DFT results

amorphous Ga-Zn-O with Ga:Zn = 5:1, Ga atom (bonded to 5 O; to 4 O without the defect; 3.58 Å from the defect) at an O vacancy (charge +2; the missing O was bonded to 3 Ga; nearest metals Ga at 2.0 Å, Ga at 2.1 Å, Ga at 2.7 Å, Ga at 2.9 Å and Ga at 3.3 Å) | HSE06 on r²SCAN geometries (remark: such values missed their lab check; a learned potential made the glass; includes a lasting rearrangement of the glass) | ⁷¹Ga NMR quadrupolar coupling parameter C_Q: -13.4 MHz